DFT results

Sr6Ga2O [Fm-3m, cubic]
functional: WC
density of states within about 0.2 eV of the Fermi energy: 1.267 states/eV per atom

Ta3Co4Cu [Pmmm]
functional: PBEsol
density of states within about 0.2 eV of the Fermi energy: 1.065 states/eV per atom
spin polarization near the Fermi level: 0.09 %
largest local magnetic moment (spin contribution): 0.433 μB

Cu2SnSb [P-6m2], on the lattice of Ni2SnSb
functional: TPSS
density of states within about 0.2 eV of the Fermi energy: 0.344 states/eV per atom

AgIn2H7 [R-3m, rhombohedral]
functional: vdW-DF-cx
density of states within about 0.2 eV of the Fermi energy: 0.211 states/eV per atom

AsTe [Fm-3m, cubic], ε_[001] = -1%, uniaxial
functional: PBEsol
density of states within about 0.2 eV of the Fermi energy: 0.496 states/eV per atom
average Fermi velocity: 15.65 10⁵ m/s
strain energy per atom: 1.100 meV per atom
uniaxial normal stress (compression negative): -1.548 GPa

MoGa [Pnma, orthorhombic]
functional: PBEsol
density of states within about 0.2 eV of the Fermi energy: 1.001 states/eV per atom
E − E(I41/amd): -12.05 meV per atom

BaCoC2O6 [R-3m, rhombohedral]
functional: r2SCAN-L
density of states within about 0.2 eV of the Fermi energy: 0.447 states/eV per atom
spin polarization near the Fermi level: -100 %
largest local magnetic moment (spin contribution): 2.620 μB

Ni3In4Sn [P4mm, tetragonal]
functional: r²SCAN
remark: doubtful
density of states within about 0.2 eV of the Fermi energy: 0.459 states/eV per atom